First-principles data

[r2SCAN] MoRu4Ge3 (I4/mmm): density = 10.61 g/cm³, mean distance to the nearest neighbour = 2.616 Å, lattice constant a = 4.274 Å, lattice constant c = 12.31 Å, mean distance from the Mo site to its 8 nearest neighbours = 2.657 Å